DFT results

1. L12 Pd3Sn (space group Pm-3m), Zr substituting for Pd, 1 in 24: HSE06 (remark: doubtful: it includes the strain energy of another functional's geometry) substitution energy -0.25 eV
2. lithium niobate-type magnesium metatitanate, Na dopant on a Ti site, 1 in 8: PBEsol calculated widest gap near the Fermi level 2.769 eV, calculated gap between filled and empty levels 0.220 eV; vs lab value: undoped MgTiO3 (geikielite, R-3): band gap 3.7 eV
3. ordered Bi$_{2}$S$_{2.5}$Se$_{0.5}$ (space group #12), (010) slab, 6.1 Å film: SCAN (remark: doubtful: it includes the strain energy of another functional's geometry) surface energy 0.35 J/m²
4. CuNiCo$_{6}$Al$_{4}$ (space group #139): HSE12s (remark: doubtful: the cell isn't fully relaxed) calculated band gap 0.00 eV
5. MgCu4Sn (space group F-43m), Pb substituting for Sn, 1 in 4: PET-OMat-S (machine-learned potential) substitution energy 0.63 eV
6. ordered Ga$_{0.75}$Al$_{0.125}$In$_{0.125}$As$_{0.75}$Sb$_{0.25}$ (space group #6): HSE06 calculated band gap 0.57 eV
7. La$_{2}$Sn$_{2}$O$_{7}$ (lanthanum stannate) (space group #227), Sr dopant on a La site, 1 in 8: SCAN+rVV10 (remark: doubtful: the moment doesn't fit the electron count, so bands are partly filled on this k-mesh) net spin moment of the cell 0.684 μB, largest spin moment on one atom 0.070 μB
8. body-centered cubic gold, substitutional Co, 1 in 32: PBEsol lattice constant a 3.234 Å, mean distance from the doped site to its 8 nearest neighbours 2.722 Å, change in volume per atom -0.927 %
9. RuO$_{2}$ (ruthenium(IV) oxide) (space group #12): r2SCAN+rVV10 density of states within about 0.4 eV of the Fermi level 0.592 states/eV per atom
10. Zr$_{3}$NbPd$_{2}$, (110) film, about 10 Å thick ({110} on the underlying cubic axes), with Pt for the outermost Pd: HISS work function 4.04 eV
11. AlB$_{2}$P$_{2}$As (space group #119), (100) slab, 6.9 Å film: HSE06 calculated smallest direct gap 1.340 eV
12. Sr$_{2}$SnSb$_{2}$ (space group #127), (100) slab, 12.3 Å film: LDA (remark: doubtful) density of states within about 0.2 eV of the Fermi level 0.269 states/eV per atom